First-principles data

* GaSeS (P1), neutral Se vacancy (2-fold site), 36-atom cell, from the pure elements: PET-MAD-S 1.6+D3(BJ) (machine-learned potential) defect formation enthalpy ΔHf 0.9 eV
* Ir3RhAl6 (P3m1, no. 156), V_Ir^{×} defect (site 2 of 3), 30-atom supercell, referenced to the pure elements: TPSS (remark: doubtful: it includes the strain energy of another functional's geometry) defect formation enthalpy ΔHf 1.8 eV
* Cs2Ga2As2O (C2/m, no. 12): r2SCAN+D4 V/N 26 Å^3/atom
* RhBi4 (P4/nbm, no. 125), (110) surface, 6.6 Å thin film: HSE12s work function φ 4.1 eV